Calculated properties

We ran DFT-r2SCAN on an In atom (bonded to 6 O; 3.97 Å from the defect) at an O vacancy (charge +2; the missing O was bonded to 4 In; nearest metals In at 2.2 Å, In at 2.4 Å, In at 2.5 Å, In at 2.8 Å and Zn at 3.3 Å) in amorphous In-Ga-Zn-O (In:Ga:Zn = 3:1:1) (remark: not checked against measurements; a learned potential made the glass; includes a lasting rearrangement of the glass; without the cell's charged background, about 0.2 eV higher per unit of positive charge; with the core hole its sign may differ) and found that its In 1s binding energy shift in the initial-state approximation, relative to the In mean in the pristine film is -0.11 eV and its In 1s binding energy shift in the initial-state approximation, relative to the same atom without the defect is 0.25 eV.